Computed values

| crystal | space group | case | theory | result |
|---|---|---|---|---|
| Sr2Ir4AlGe3 | P-4m2 | - | r2SCAN meta-GGA | lattice parameter a 4.227 Å; c-axis length 10.48 Å |
| A-type Y2O3 | P-3m1 | Ta substituting for Y, 1 in 18 | r2SCAN meta-GGA | lattice parameter a 3.643 Å; c-axis length 5.859 Å; average bond length at the dopant site (7 nearest neighbors) 2.401 Å; relative change in mean atomic volume -0.479 % |
| Ga₂SiS | I4̄2d | - | HSE06 hybrid DFT | lattice parameter a 5.552 Å; c-axis length 11.27 Å; crystal density 3.816 g/cm3; average nearest-neighbour interatomic distance 2.400 Å; shortest interatomic distance 2.384 Å |
| Ga7P3As3Sb | R3m | Sn substituting for Ga (site 5 of 7), 1 in 21 | r2SCAN meta-GGA | lattice parameter a 4.022 Å; c-axis length 68.58 Å; average bond length at the dopant site (4 nearest neighbors) 2.615 Å; relative change in mean atomic volume 1.841 % |